Relaxed structures from a DFT study of interstitial O at the coincidence interface of Si-terminated CoSi2(111) with Si-terminated 3C-SiC(111)

They can include metastable forms and reference structures, such as a clean host or a free molecule. Learned potentials proposed many of the starting structures, and made any amorphous part.

A periodic cell (C52Co36OSi124), relaxed in r2SCAN with the first 53 atoms held:
213
Lattice="11.2757 0 0 -5.6379 9.765 0 0 0 22.6216" pbc="T T T"
Co 0.56 2.131 0.224
Co 3.724 2.077 0.18
Co 7.621 2.184 0.18
Co 5.58 5.506 0.18
Co -4.067 8.218 0.224
Co 3.518 9.182 0.224
Co -1.726 5.23 0.847
Co 1.977 5.653 0.847
Co -0.24 8.648 0.847
Si 2.005 0.775 1.145
Si 9.608 1.346 1.145
Si 5.312 7.645 1.145
Si 5.624 1.184 1.162
Si 0.259 4.25 1.183
Si 3.857 4.306 1.162
Si 7.444 4.276 1.162
Si -2.081 7.419 1.183
Si 1.834 7.861 1.183
Si 0.004 0 19.827
Si 6.062 1.487 19.945
Si 0.769 2.977 19.949
Si 3.901 3.776 19.945
Si 6.963 4.503 19.945
Si -3.438 7.615 19.949
Si 2.681 8.939 19.949
Si 2.999 0.852 20.002
Si 9.044 2.169 20.002
Si -1.332 5.279 19.962
Si 1.738 5.97 19.962
Si 4.882 6.745 20.002
Si -0.395 8.283 19.962
C -0.994 3.494 20.524
C 2.13 4.197 20.493
C -3.062 5.826 20.493
C 3.115 7.154 20.524
C -2.11 8.883 20.524
C 0.944 9.508 20.493
C 9.593 0.386 20.564
C 1.181 1.268 20.564
C 4.352 2.074 20.629
C 7.309 2.729 20.629
C 5.264 4.963 20.629
C 0.004 6.51 20.604
C 6.151 8.112 20.564
Si 5.642 3.255 22.177
Si 0.004 0 22.281
Si 2.08 3.745 22.298
Si -3.429 6.095 22.298
Si 1.361 9.69 22.298
Si -1.45 3.329 22.35
Si 3.486 6.842 22.35
Si -2.024 9.36 22.35
Si 0.004 6.51 22.529
Si 0.204 2.104 2.621
Si 3.793 2.096 2.597
Si 7.59 2.131 2.604
Si 5.673 5.401 2.611
Si -3.806 8.527 2.631
Si 3.753 8.787 2.627
Si 1.979 5.282 2.982
Si -1.828 5.373 3.004
Si 0.131 8.617 2.989
Co 1.993 0.925 3.394
Co 5.718 1.047 3.409
Co 9.519 1.141 3.399
Co 3.881 4.206 3.445
Co 7.542 4.291 3.432
Co 2.011 7.506 3.443
Co -1.822 7.571 3.434
Co 5.572 7.557 3.398
Co 0.064 4.243 3.487
Si 7.509 6.475 4.239
Si -5.573 9.713 4.235
Si 2.013 9.763 4.242
Si 1.986 3.1 4.256
Si -1.828 3.205 4.323
Si 5.739 3.171 4.268
Si 0.091 6.439 4.314
Si 3.85 6.378 4.291
Si -1.79 9.72 4.288
Si 1.98 0.979 5.731
Si 5.729 0.99 5.739
Si 5.717 7.511 5.739
Si 9.523 1.018 5.753
Si 3.888 4.235 5.757
Si 7.648 4.237 5.773
Si 0.122 4.256 5.793
Si -1.789 7.497 5.757
Si 1.986 7.519 5.769
Co 5.787 3.138 6.548
Co 1.995 3.173 6.544
Co -3.65 6.41 6.526
Co 3.847 6.4 6.544
Co -5.516 9.667 6.542
Co 1.97 9.695 6.522
Co -1.719 3.169 6.61
Co 0.104 6.434 6.571
Co -1.787 9.646 6.556
Si 3.883 2.066 7.209
Si 5.738 5.324 7.24
Si 7.677 2.082 7.343
Si 0.103 8.59 7.347
Si 3.855 8.582 7.262
Si 0.167 2.057 7.371
Si -1.752 5.334 7.37
Si 1.978 5.347 7.362
Si -3.653 8.546 7.354
Si 5.866 3.104 8.827
Si 2.06 3.202 8.819
Si -3.606 6.33 8.81
Si 0.126 6.442 8.832
Si 3.854 6.401 8.803
Si -5.467 9.574 8.784
Si -1.783 9.59 8.809
Si 1.911 9.676 8.799
Si -1.625 3.142 8.877
Co 3.941 2.05 9.407
Co 5.769 5.276 9.462
Co 3.821 8.602 9.524
Co 7.816 2.078 9.672
Co 0.366 2.015 9.782
Co -1.655 5.28 9.811
Co 1.976 5.446 9.768
Co -3.705 8.402 9.797
Co 0.026 8.575 9.773
Si 9.542 0.916 10.136
Si 2.257 0.854 10.23
Si 5.817 1.052 10.216
Si 0.235 4.209 10.243
Si 3.885 4.199 10.155
Si 7.628 4.254 10.208
Si -1.788 7.434 10.199
Si 5.589 7.367 10.228
Si 1.972 7.628 10.227
O -0.387 0.899 11.164
Si -1.398 5.311 12.241
Si 1.729 5.971 12.29
Si -3.503 7.685 12.307
Si -0.415 8.309 12.289
Si 8.93 2.223 12.424
Si 0.779 3.044 12.44
Si 2.97 0.826 12.489
Si 5.999 1.513 12.491
Si 3.88 3.808 12.474
Si 6.909 4.557 12.459
Si 4.804 6.835 12.453
Si 2.592 8.953 12.45
Si -0.092 0.16 12.648
C -0.023 6.52 12.924
C -0.996 3.513 12.966
C 2.123 4.262 13.045
C -3.092 5.871 12.984
C 3.036 7.224 13.039
C -2.16 8.84 13.015
C 0.864 9.522 13.045
C 4.283 2.055 13.092
C 7.274 2.785 13.096
C 5.19 5.068 13.068
C 6.051 8.151 13.064
C 9.422 0.501 13.155
C 1.253 1.339 13.15
Si -0.024 6.525 14.847
Si -0.936 3.528 14.893
Si 2.132 4.284 14.942
Si -3.056 5.82 14.892
Si 3.017 7.257 14.931
Si -2.173 8.802 14.909
Si 0.841 9.519 14.944
Si 9.463 0.511 15.009
Si 1.271 1.314 15.009
Si 4.299 2.041 14.977
Si 7.323 2.777 14.974
Si 5.19 5.049 14.958
Si 6.065 8.069 14.957
C 8.633 4.043 15.539
C 0.386 4.777 15.511
C -1.74 7.044 15.514
C 1.278 7.759 15.527
C 4.746 0.278 15.564
C 7.747 1.017 15.598
C -0.497 1.787 15.555
C 2.572 2.553 15.597
C 5.603 3.291 15.58
C 3.45 5.526 15.569
C 6.499 6.307 15.55
C 4.311 8.516 15.556
C -3.901 9.314 15.554
Si -0.482 1.776 17.435
Si 8.661 4.014 17.447
Si 0.399 4.775 17.422
Si 6.528 6.29 17.447
Si -1.732 7.035 17.42
Si 1.289 7.754 17.429
Si 4.333 8.501 17.434
Si -3.895 9.302 17.433
Si 4.742 0.269 17.462
Si 7.77 0.987 17.473
Si 2.568 2.55 17.474
Si 5.621 3.276 17.458
Si 3.468 5.533 17.464
C 11.264 0.015 17.977
C -3.449 7.56 18.047
C 3.007 0.81 18.09
C 6.036 1.516 18.071
C 9.06 2.233 18.086
C 0.808 3.025 18.052
C 3.898 3.789 18.073
C 6.938 4.513 18.059
C -1.319 5.281 18.058
C 1.715 6.008 18.06
C 4.809 6.767 18.084
C -0.433 8.274 18.061
C 2.605 8.984 18.051

A periodic cell (C52Co36OSi124), relaxed in r2SCAN with the first 53 atoms held:
213
Lattice="11.2757 0 0 -5.6379 9.765 0 0 0 22.6216" pbc="T T T"
Co 0.56 2.131 0.224
Co 3.724 2.077 0.18
Co 7.621 2.184 0.18
Co 5.58 5.506 0.18
Co -4.067 8.218 0.224
Co 3.518 9.182 0.224
Co -1.726 5.23 0.847
Co 1.977 5.653 0.847
Co -0.24 8.648 0.847
Si 2.005 0.775 1.145
Si 9.608 1.346 1.145
Si 5.312 7.645 1.145
Si 5.624 1.184 1.162
Si 0.259 4.25 1.183
Si 3.857 4.306 1.162
Si 7.444 4.276 1.162
Si -2.081 7.419 1.183
Si 1.834 7.861 1.183
Si 0.004 0 19.827
Si 6.062 1.487 19.945
Si 0.769 2.977 19.949
Si 3.901 3.776 19.945
Si 6.963 4.503 19.945
Si -3.438 7.615 19.949
Si 2.681 8.939 19.949
Si 2.999 0.852 20.002
Si 9.044 2.169 20.002
Si -1.332 5.279 19.962
Si 1.738 5.97 19.962
Si 4.882 6.745 20.002
Si -0.395 8.283 19.962
C -0.994 3.494 20.524
C 2.13 4.197 20.493
C -3.062 5.826 20.493
C 3.115 7.154 20.524
C -2.11 8.883 20.524
C 0.944 9.508 20.493
C 9.593 0.386 20.564
C 1.181 1.268 20.564
C 4.352 2.074 20.629
C 7.309 2.729 20.629
C 5.264 4.963 20.629
C 0.004 6.51 20.604
C 6.151 8.112 20.564
Si 5.642 3.255 22.177
Si 0.004 0 22.281
Si 2.08 3.745 22.298
Si -3.429 6.095 22.298
Si 1.361 9.69 22.298
Si -1.45 3.329 22.35
Si 3.486 6.842 22.35
Si -2.024 9.36 22.35
Si 0.004 6.51 22.529
Si 0.231 2.179 2.614
Si 3.826 2.174 2.603
Si 7.63 2.211 2.6
Si 5.704 5.48 2.606
Si -3.776 8.603 2.634
Si 3.782 8.868 2.613
Si 2.028 5.417 2.991
Si -1.77 5.523 2.992
Si 0.177 8.767 2.974
Co 2.019 1.016 3.395
Co 5.766 1.188 3.429
Co 9.566 1.237 3.382
Co 3.908 4.31 3.442
Co 0.109 4.356 3.444
Co 7.612 4.404 3.399
Co 5.605 7.648 3.398
Co -1.776 7.713 3.416
Co 2.041 7.628 3.464
Si 0.101 0.044 4.24
Si 7.703 0.124 4.209
Si 2.018 3.214 4.243
Si -3.724 6.589 4.23
Si 3.902 0.092 4.273
Si -1.776 3.315 4.288
Si 5.787 3.313 4.254
Si 3.885 6.496 4.297
Si 0.126 6.567 4.285
Si 2.035 1.149 5.726
Si 5.797 1.149 5.745
Si 9.611 1.178 5.721
Si 7.694 4.388 5.749
Si -1.745 7.654 5.746
Si 5.769 7.681 5.749
Si 0.174 4.397 5.751
Si 3.935 4.4 5.758
Si 2.043 7.67 5.765
Co 3.892 0.053 6.524
Co 7.731 0.089 6.459
Co 2.05 3.345 6.534
Co 5.827 3.308 6.531
Co -3.605 6.561 6.509
Co 0.147 6.561 6.525
Co 0.199 0.092 6.563
Co -1.67 3.329 6.565
Co 3.897 6.583 6.558
Si 3.932 2.227 7.229
Si 5.782 5.487 7.24
Si 0.201 8.77 7.197
Si 7.721 2.241 7.271
Si -1.717 5.487 7.349
Si 3.951 8.766 7.301
Si 0.219 2.25 7.372
Si 2.038 5.528 7.355
Si -3.607 8.709 7.357
Si 7.75 0.102 8.739
Si 3.883 0.029 8.762
Si -1.565 3.332 8.833
Si 5.873 3.289 8.804
Si 2.114 3.446 8.805
Si -3.619 6.48 8.787
Si 0.169 6.595 8.762
Si 3.901 6.659 8.83
Si 0.305 0.136 8.852
Co 0.234 8.809 9.399
Co 3.936 2.223 9.455
Co 7.854 2.246 9.537
Co 5.759 5.457 9.47
Co 4.067 8.884 9.596
Co 0.417 2.324 9.813
Co -1.657 5.454 9.771
Co 2.021 5.703 9.837
Co -3.65 8.555 9.784
Si 5.905 1.232 10.123
Si -1.732 7.607 10.065
Si 9.748 1.275 10.23
Si 3.898 4.385 10.164
Si 7.632 4.399 10.188
Si 0.254 4.473 10.214
Si 2.23 1.01 10.283
Si 5.691 7.524 10.291
Si 2.154 7.926 10.256
O -0.638 8.359 11.069
Si 0.741 2.932 12.319
Si -1.387 5.282 12.269
Si 1.722 5.935 12.282
Si 9.005 2.179 12.415
Si -3.534 7.622 12.366
Si 2.943 0.766 12.509
Si 5.988 1.452 12.481
Si 3.856 3.753 12.459
Si 6.921 4.496 12.453
Si 4.802 6.758 12.471
Si 2.509 8.886 12.469
Si 5.501 9.727 12.508
Si -0.491 8.252 12.681
C -0.979 3.487 12.974
C 2.088 4.189 13.005
C -3.092 5.818 12.999
C -0.029 6.469 13.018
C 9.412 0.428 13.087
C 1.175 1.221 13.075
C 4.27 2 13.084
C 7.301 2.714 13.06
C 5.189 4.993 13.063
C 3.031 7.168 13.055
C 6.037 8.034 13.129
C -2.234 8.791 13.134
C 0.816 9.483 13.14
Si -0.934 3.494 14.884
Si 2.112 4.225 14.91
Si -3.064 5.775 14.911
Si -0.026 6.463 14.918
Si 3.009 7.208 14.938
Si 9.47 0.461 14.973
Si 1.224 1.244 14.962
Si 4.286 1.996 14.973
Si 7.329 2.731 14.955
Si 5.183 4.996 14.957
Si 6.044 8.01 14.992
Si -2.229 8.767 14.996
Si 0.832 9.496 15.009
C -0.514 1.746 15.539
C 8.631 4.002 15.538
C 0.385 4.725 15.535
C 4.723 0.245 15.599
C 7.757 0.982 15.599
C 2.544 2.493 15.563
C 5.603 3.242 15.57
C 3.436 5.472 15.56
C 6.489 6.252 15.569
C -1.755 7.003 15.552
C 1.273 7.722 15.556
C 4.296 8.474 15.563
C -3.945 9.275 15.589
Si -0.49 1.751 17.426
Si 8.656 3.988 17.447
Si 0.398 4.744 17.433
Si -1.742 7.009 17.443
Si 1.286 7.73 17.447
Si 4.321 8.478 17.439
Si 4.73 0.251 17.483
Si 7.775 0.967 17.475
Si 2.554 2.517 17.455
Si 5.619 3.248 17.452
Si 3.46 5.501 17.457
Si 6.52 6.259 17.457
Si -3.918 9.283 17.453
C 5.609 9.762 17.984
C 2.995 0.791 18.097
C 6.036 1.495 18.073
C 9.058 2.216 18.087
C 0.803 2.998 18.051
C 3.891 3.759 18.064
C 6.934 4.489 18.062
C -1.322 5.258 18.064
C 1.713 5.984 18.066
C 4.8 6.744 18.084
C -3.461 7.541 18.056
C -0.439 8.254 18.071
C 2.6 8.966 18.059

A periodic cell (C52Co36OSi124), relaxed in r2SCAN with the first 53 atoms held:
213
Lattice="11.2757 0 0 -5.6379 9.765 0 0 0 22.6216" pbc="T T T"
Co 0.56 2.131 0.224
Co 3.724 2.077 0.18
Co 7.621 2.184 0.18
Co 5.58 5.506 0.18
Co -4.067 8.218 0.224
Co 3.518 9.182 0.224
Co -1.726 5.23 0.847
Co 1.977 5.653 0.847
Co -0.24 8.648 0.847
Si 2.005 0.775 1.145
Si 9.608 1.346 1.145
Si 5.312 7.645 1.145
Si 5.624 1.184 1.162
Si 0.259 4.25 1.183
Si 3.857 4.306 1.162
Si 7.444 4.276 1.162
Si -2.081 7.419 1.183
Si 1.834 7.861 1.183
Si 0.004 0 19.827
Si 6.062 1.487 19.945
Si 0.769 2.977 19.949
Si 3.901 3.776 19.945
Si 6.963 4.503 19.945
Si -3.438 7.615 19.949
Si 2.681 8.939 19.949
Si 2.999 0.852 20.002
Si 9.044 2.169 20.002
Si -1.332 5.279 19.962
Si 1.738 5.97 19.962
Si 4.882 6.745 20.002
Si -0.395 8.283 19.962
C -0.994 3.494 20.524
C 2.13 4.197 20.493
C -3.062 5.826 20.493
C 3.115 7.154 20.524
C -2.11 8.883 20.524
C 0.944 9.508 20.493
C 9.593 0.386 20.564
C 1.181 1.268 20.564
C 4.352 2.074 20.629
C 7.309 2.729 20.629
C 5.264 4.963 20.629
C 0.004 6.51 20.604
C 6.151 8.112 20.564
Si 5.642 3.255 22.177
Si 0.004 0 22.281
Si 2.08 3.745 22.298
Si -3.429 6.095 22.298
Si 1.361 9.69 22.298
Si -1.45 3.329 22.35
Si 3.486 6.842 22.35
Si -2.024 9.36 22.35
Si 0.004 6.51 22.529
Si 0.129 2.067 2.618
Si 3.715 2.064 2.602
Si 7.504 2.09 2.599
Si 5.579 5.37 2.602
Si -3.888 8.48 2.624
Si 3.677 8.733 2.635
Si 1.819 5.238 2.979
Si -2.02 5.293 2.986
Si -0.025 8.53 2.997
Co 1.899 0.882 3.39
Co 5.617 0.97 3.392
Co 9.425 1.093 3.388
Co 3.739 4.192 3.434
Co 7.357 4.217 3.448
Co 1.887 7.455 3.42
Co 5.473 7.507 3.398
Co -0.096 4.19 3.466
Co -1.964 7.48 3.469
Si 7.365 6.404 4.242
Si 1.889 9.694 4.225
Si 5.591 9.666 4.21
Si 1.849 3.051 4.251
Si 5.553 3.091 4.269
Si 9.271 3.158 4.286
Si 3.719 6.348 4.298
Si -0.057 6.367 4.307
Si -1.918 9.645 4.281
Si 1.801 0.886 5.737
Si 5.534 0.911 5.739
Si 9.338 0.935 5.728
Si 7.392 4.148 5.75
Si 5.547 7.417 5.732
Si -0.08 4.172 5.78
Si 3.656 4.185 5.762
Si -1.967 7.409 5.773
Si 1.806 7.44 5.753
Co 1.785 3.071 6.534
Co 9.302 3.109 6.535
Co 7.445 6.297 6.526
Co 1.786 9.603 6.503
Co 5.547 9.557 6.504
Co 5.492 3.056 6.555
Co -0.072 6.348 6.562
Co 3.66 6.36 6.57
Co -1.963 9.559 6.553
Si 7.425 2.003 7.194
Si 5.534 5.244 7.235
Si 3.621 1.944 7.337
Si -0.111 1.979 7.277
Si 1.794 5.24 7.336
Si -3.849 8.458 7.288
Si 3.626 8.528 7.348
Si -1.924 5.238 7.363
Si -0.083 8.5 7.356
Si 5.515 9.415 8.738
Si 1.751 3.022 8.819
Si 5.346 3.033 8.826
Si 9.322 3.074 8.802
Si 7.495 6.179 8.8
Si -0.066 6.325 8.821
Si 3.617 6.403 8.837
Si -1.996 9.459 8.809
Si 1.681 9.63 8.8
Co 7.287 2.079 9.39
Co 5.504 5.227 9.449
Co -0.194 1.812 9.534
Co -3.879 8.272 9.607
Co 3.5 1.815 9.669
Co 1.792 5.285 9.651
Co -1.769 5.144 9.837
Co -0.154 8.471 9.809
Co 3.518 8.679 9.786
Si 1.747 0.634 10.163
Si 5.517 0.954 10.206
Si 3.641 4.077 10.2
Si 7.412 4.196 10.171
Si -1.995 7.304 10.197
Si 5.371 7.345 10.22
Si 1.754 7.421 10.21
Si 9.042 1.133 10.262
Si 0.1 3.95 10.334
O 0.324 0.65 11.097
Si -0.342 8.33 12.242
Si -1.347 5.298 12.276
Si 2.771 9.008 12.333
Si 3.081 0.915 12.424
Si 1.772 6.043 12.366
Si -3.412 7.653 12.358
Si 6.107 1.528 12.455
Si 9.118 2.222 12.481
Si 0.845 3.138 12.512
Si 3.936 3.854 12.5
Si 6.984 4.543 12.467
Si 4.876 6.845 12.473
Si 0.099 0.17 12.663
C 0.011 6.544 12.94
C -3.029 5.855 13.013
C 3.113 7.274 13.036
C -2.089 8.887 12.969
C 0.983 9.534 12.983
C 9.615 0.515 13.139
C 4.391 2.1 13.086
C 7.4 2.775 13.073
C -0.918 3.552 13.069
C 2.194 4.337 13.095
C 5.268 5.08 13.081
C 6.156 8.144 13.076
C 1.387 1.411 13.189
Si -0.873 3.553 14.948
Si -3.003 5.82 14.918
Si 0.019 6.547 14.859
Si 3.08 7.288 14.928
Si -2.113 8.834 14.886
Si 0.924 9.531 14.897
Si 9.572 0.523 14.998
Si 1.363 1.353 15.029
Si 4.373 2.064 14.973
Si 7.4 2.781 14.964
Si 2.194 4.325 14.977
Si 5.252 5.063 14.97
Si 6.138 8.075 14.968
C 4.818 0.295 15.539
C 0.44 4.806 15.542
C -1.698 7.069 15.512
C 1.332 7.778 15.518
C 7.831 1.019 15.57
C -0.418 1.806 15.574
C 2.65 2.589 15.617
C 5.675 3.303 15.577
C 8.685 4.052 15.567
C 3.513 5.558 15.583
C 6.556 6.315 15.569
C 4.382 8.528 15.561
C -3.837 9.335 15.555
Si 4.783 0.277 17.447
Si -0.44 1.785 17.444
Si 0.433 4.791 17.437
Si -1.702 7.05 17.42
Si 1.322 7.767 17.423
Si 4.372 8.51 17.437
Si -3.856 9.313 17.434
Si 7.814 0.99 17.457
Si 2.612 2.567 17.484
Si 5.661 3.283 17.457
Si 8.691 4.02 17.462
Si 3.506 5.55 17.473
Si 6.562 6.297 17.459
C 0.023 0.022 17.981
C 2.637 8.991 18.049
C 3.044 0.82 18.088
C 6.074 1.52 18.063
C 9.092 2.237 18.087
C 0.843 3.036 18.059
C 3.936 3.802 18.078
C 6.967 4.52 18.067
C -1.293 5.293 18.063
C 1.746 6.022 18.065
C 4.841 6.778 18.094
C -3.421 7.57 18.051
C -0.404 8.283 18.058

A periodic cell (C52Co36OSi124), relaxed in r2SCAN with the first 53 atoms held:
213
Lattice="11.2757 0 0 -5.6379 9.765 0 0 0 22.6216" pbc="T T T"
Co 0.56 2.131 0.224
Co 3.724 2.077 0.18
Co 7.621 2.184 0.18
Co 5.58 5.506 0.18
Co -4.067 8.218 0.224
Co 3.518 9.182 0.224
Co -1.726 5.23 0.847
Co 1.977 5.653 0.847
Co -0.24 8.648 0.847
Si 2.005 0.775 1.145
Si 9.608 1.346 1.145
Si 5.312 7.645 1.145
Si 5.624 1.184 1.162
Si 0.259 4.25 1.183
Si 3.857 4.306 1.162
Si 7.444 4.276 1.162
Si -2.081 7.419 1.183
Si 1.834 7.861 1.183
Si 0.004 0 19.827
Si 6.062 1.487 19.945
Si 0.769 2.977 19.949
Si 3.901 3.776 19.945
Si 6.963 4.503 19.945
Si -3.438 7.615 19.949
Si 2.681 8.939 19.949
Si 2.999 0.852 20.002
Si 9.044 2.169 20.002
Si -1.332 5.279 19.962
Si 1.738 5.97 19.962
Si 4.882 6.745 20.002
Si -0.395 8.283 19.962
C -0.994 3.494 20.524
C 2.13 4.197 20.493
C -3.062 5.826 20.493
C 3.115 7.154 20.524
C -2.11 8.883 20.524
C 0.944 9.508 20.493
C 9.593 0.386 20.564
C 1.181 1.268 20.564
C 4.352 2.074 20.629
C 7.309 2.729 20.629
C 5.264 4.963 20.629
C 0.004 6.51 20.604
C 6.151 8.112 20.564
Si 5.642 3.255 22.177
Si 0.004 0 22.281
Si 2.08 3.745 22.298
Si -3.429 6.095 22.298
Si 1.361 9.69 22.298
Si -1.45 3.329 22.35
Si 3.486 6.842 22.35
Si -2.024 9.36 22.35
Si 0.004 6.51 22.529
Si 0.179 2.117 2.622
Si 3.77 2.112 2.602
Si 7.57 2.143 2.607
Si 5.644 5.422 2.6
Si -3.833 8.538 2.624
Si 3.731 8.792 2.626
Si 1.922 5.318 2.982
Si -1.878 5.42 2.994
Si 0.095 8.643 2.989
Co 1.963 0.939 3.401
Co 5.693 1.073 3.416
Co 9.499 1.147 3.399
Co 3.826 4.247 3.425
Co 7.498 4.318 3.412
Co 1.972 7.529 3.445
Co -1.859 7.607 3.445
Co 5.546 7.57 3.401
Co 0.01 4.271 3.462
Si 7.618 0.012 4.24
Si 1.943 3.124 4.236
Si 5.683 3.204 4.221
Si 7.472 6.499 4.239
Si -5.604 9.722 4.245
Si 9.389 3.23 4.263
Si 3.808 6.416 4.295
Si 0.045 6.469 4.311
Si -1.818 9.748 4.304
Si 1.932 0.994 5.741
Si 3.812 4.291 5.739
Si 7.572 4.275 5.735
Si 5.666 7.53 5.74
Si 5.676 1.013 5.752
Si 9.478 1.025 5.752
Si 0.073 4.293 5.764
Si -1.834 7.532 5.762
Si 1.934 7.544 5.767
Co -1.794 3.216 6.51
Co 1.947 3.209 6.513
Co 5.683 3.188 6.482
Co -3.694 6.438 6.526
Co 1.925 9.698 6.518
Co 0.054 6.46 6.571
Co 3.791 6.451 6.562
Co -5.57 9.662 6.573
Co -1.837 9.671 6.581
Si 0.083 2.097 7.233
Si 3.823 2.096 7.226
Si 7.578 2.126 7.209
Si 5.684 5.353 7.207
Si -1.801 5.355 7.349
Si 3.799 8.615 7.342
Si 1.93 5.374 7.361
Si -3.699 8.565 7.365
Si 0.051 8.614 7.366
Si 5.71 3.144 8.764
Si -1.686 3.202 8.75
Si 1.984 3.267 8.796
Si -3.656 6.341 8.804
Si 0.068 6.434 8.832
Si 3.77 6.47 8.831
Si -1.867 9.601 8.849
Si 1.883 9.711 8.8
Si -5.496 9.548 8.862
Co 3.801 2.044 9.448
Co 7.642 2.17 9.421
Co 5.673 5.33 9.416
Co 0.209 1.997 9.491
Co 3.75 8.661 9.696
Co -1.693 5.254 9.82
Co 1.919 5.462 9.776
Co -0.024 8.584 9.777
Co -3.742 8.37 9.852
Si 9.593 1.022 9.963
Si 2.049 0.851 10.22
Si 5.737 1.086 10.181
Si 3.824 4.215 10.156
Si 7.515 4.304 10.16
Si -1.817 7.408 10.207
Si 1.894 7.62 10.241
Si 0.205 4.109 10.28
Si 5.531 7.392 10.269
O 8.703 1.854 11.095
Si -1.383 5.297 12.261
Si 1.743 5.973 12.299
Si -3.482 7.65 12.315
Si -0.387 8.307 12.279
Si 2.984 0.834 12.443
Si 0.767 3.075 12.447
Si 2.656 8.95 12.412
Si 6.037 1.505 12.481
Si 3.892 3.801 12.475
Si 6.944 4.532 12.468
Si 4.823 6.799 12.474
Si -0.024 0.066 12.577
Si 9.011 2.232 12.66
C -0.009 6.517 12.931
C -3.071 5.851 12.999
C 3.061 7.221 13.047
C -2.146 8.842 12.994
C 0.91 9.515 13.028
C 9.522 0.485 13.143
C 1.25 1.332 13.087
C 4.306 2.045 13.074
C 7.308 2.778 13.147
C -0.973 3.532 13.059
C 2.141 4.264 13.061
C 5.216 5.039 13.076
C 6.084 8.092 13.094
Si -0.909 3.543 14.947
Si 2.149 4.283 14.948
Si -3.04 5.809 14.906
Si -0.008 6.525 14.851
Si 3.035 7.25 14.934
Si -2.156 8.801 14.895
Si 0.871 9.512 14.93
Si 9.525 0.486 15.014
Si 1.275 1.299 14.979
Si 4.313 2.03 14.965
Si 7.331 2.775 15.01
Si 5.206 5.035 14.967
Si 6.085 8.048 14.973
C 0.409 4.784 15.535
C -1.727 7.043 15.513
C 1.296 7.756 15.528
C -3.886 9.308 15.544
C 4.769 0.272 15.553
C 7.785 1.003 15.586
C -0.471 1.782 15.565
C 2.581 2.539 15.579
C 5.609 3.279 15.592
C 8.646 4.04 15.571
C 3.467 5.521 15.576
C 6.515 6.289 15.565
C 4.335 8.498 15.569
Si -0.466 1.771 17.442
Si 0.413 4.778 17.434
Si -1.723 7.035 17.42
Si 1.299 7.753 17.429
Si 4.345 8.492 17.443
Si -3.884 9.3 17.428
Si 4.754 0.265 17.454
Si 7.789 0.978 17.469
Si 2.574 2.541 17.465
Si 5.625 3.269 17.465
Si 8.669 4.012 17.465
Si 3.478 5.529 17.468
Si 6.537 6.281 17.456
C 0 0.01 17.978
C -3.442 7.558 18.046
C 3.018 0.806 18.085
C 6.049 1.509 18.068
C 9.072 2.228 18.088
C 0.819 3.023 18.054
C 3.902 3.782 18.073
C 6.943 4.507 18.067
C -1.31 5.282 18.063
C 1.726 6.009 18.065
C 4.819 6.761 18.091
C -0.424 8.272 18.06
C 2.616 8.979 18.053
